PtCoO2 (R-3m), delafossite structure, in shear on (0001) along [01-10], other stresses relaxed
functional: DFT (r2SCAN)
min. Pt-O distance at max. stress (neighbors defined at zero strain): 2.16 Å
length of the longest original Pt–O bond at the stress maximum: 2.16 Å
min. Co-O distance at max. stress (neighbors defined at zero strain): 1.88 Å
length of the longest original Co–O bond at the stress maximum: 1.99 Å